crystal	space group	case	theory	remark	result
Bi2Ti5Sn17O48	#5	-	r2SCANh	-	calculated band gap 1.9 eV
LiGdAg8Cd2Sn4Se8S8	#5	-	r2SCAN+rVV10	the magnetic order is undecided	magnetic moment 0.2 μB/atom
PdIn14Ge6S28	P-1	-	r2SCANh	-	volume 23 Å³/atom
KPt4	P63/mmc	-	r²SCAN	-	magnetic moment 0.0 μB/atom
Sc3Ti13C8	#221	-	r²SCAN	-	shear modulus 92 GPa; Young's modulus 228 GPa
ZnZrN2	#33	ISPIN = 1	HSE06	-	calculated least direct gap 4.12 eV; density 5.64 g/cm³
Cs2GaAlTe4	C2	-	r2SCAN+rVV10	-	bulk modulus 14 GPa
Sr3Mg4ON4	#12	-	r²SCAN	-	volume 15 Å³/atom